Calculated properties

an isolated pair of neutral Ar atoms, lowest electronic state found, relative to the separate atoms; scalar-relativistic Hartree-Fock (remark: the same calculation in r2SCAN missed its lab check on noble gases' repulsion below 80 eV); interaction energy (1 Å apart) 98.68 eV; interaction energy (1.1 Å apart) 68.38 eV; interaction energy (1.2 Å apart) 49.71 eV; interaction energy (1.3 Å apart) 37.93 eV; interaction energy (1.4 Å apart) 29.34 eV; interaction energy (1.5 Å apart) 23.13 eV
O + Ne system (two neutral atoms in free space), lowest state found, referenced to the free atoms; scalar-relativistic ωB97M-V (remark: not checked against measurements); interaction energy (0.7 Å apart) 65.52 eV; interaction energy (0.8 Å apart) 37.57 eV; interaction energy (0.9 Å apart) 22.37 eV; interaction energy (1 Å apart) 13.92 eV; interaction energy (1.1 Å apart) 9.082 eV; interaction energy (1.2 Å apart) 6.242 eV